Calculated properties

A surface Ru atom (bonded to 6 Al and 4 Ru, and to C and Si of the adsorbate; 0.2 Å above the adsorbate-free surface's top heavy atom) beside reacted SiHMe3 (split into C2H6Si (on Ru), H (on Ru) and CH3 (on Ru)) on clean RuAl(110) (coverage 1.00 per nm²) was studied in r²SCAN+rVV10 (remark: other products may be lower), where its Ru-Al bond length (min) equals 2.60 Å, its largest bond length d(Ru–Al) equals 2.79 Å, its smallest bond length d(Ru–Ru) equals 2.82 Å, its largest bond length d(Ru–Ru) equals 3.15 Å, its interatomic distance of the Ru-C bond (substrate to adsorbate) equals 2.20 Å and its interatomic distance of the Ru-Si bond (substrate to adsorbate) equals 2.43 Å.